{"compound": "Ga1 Nb6 Pd1", "space_group": "R3̄", "method": "SCAN+rVV10", "near-Fermi-level density of states (DOS, window half-width ≈ 0.4 eV) [states/eV per atom]": 1.162}
{"compound": "Se3 Y8", "space_group": "R3̄m", "method": "r2SCAN+rVV10", "near-Fermi-level density of states (DOS, window half-width ≈ 0.4 eV) [states/eV per atom]": 1.010}
{"compound": "Co1 Ge1 Ti1", "space_group": "Pnma", "method": "MS2", "near-Fermi-level density of states (DOS, window half-width ≈ 0.4 eV) [states/eV per atom]": 0.695}
{"compound": "Ag1 Cu3 Pb2 S4 Se2", "space_group": "P1", "method": "PBEsol", "near-Fermi-level density of states (DOS, window half-width ≈ 0.4 eV) [states/eV per atom]": 0.625}